Yb3Ir4Ge13 [Pm-3n] by DFT-r2SCAN => electrons per atom (filled shells, Ge 4s) 1.4, band centre from the Fermi level (filled shells, Ge 4s) -8.64 eV, electrons per atom (filled shells, Ge 4p) 2.6, band centre from the Fermi level (filled shells, Ge 4p) -3.69 eV